First-principles data

[r²SCAN] ordered Hg0.8Cd0.2Se0.2S0.8 in No. 5: crystallographic density D_x = 7.40 g/cm^3, E_coh = 2.06 eV/atom
[r²SCAN] KB2F7 in No. 14: crystallographic density D_x = 2.40 g/cm^3, E_compound − E_competing phases = 4 meV/atom, E_coh = 5.09 eV/atom
[r²SCAN] RaOs2O6 in No. 92: crystallographic density D_x = 9.15 g/cm^3, E_compound − E_competing phases = 18 meV/atom, E_coh = 5.51 eV/atom
[GGA-PBE] HoCdIO6 in No. 163: crystallographic density D_x = 6.77 g/cm^3
[r²SCAN+rVV10] CsK(OH)2·6H2O in Amm2: crystallographic density D_x = 2.44 g/cm^3, E_compound − E_competing phases = 22 meV/atom, E_coh = 3.58 eV/atom
[r²SCAN] LiNiPd2 in No. 10: crystallographic density D_x = 8.69 g/cm^3, E_compound − E_competing phases = 89 meV/atom, E_coh = 3.78 eV/atom, density of states at the Fermi energy = 0.50 per eV per atom
[r²SCAN+U] iron tetrapolyvanadate (Fe2V4O13) in No. 10: crystallographic density D_x = 2.37 g/cm^3; vs experimental value: Fe2V4O13 (phase not stated): density = 3.12 g/cm³ (crystalline phase)
[GGA-PBE] TiNbMo in P-3m1: crystallographic density D_x = 7.85 g/cm^3, E_compound − E_competing phases = 49 meV/atom, E_coh = 6.21 eV/atom, density of states at the Fermi energy = 1.66 per eV per atom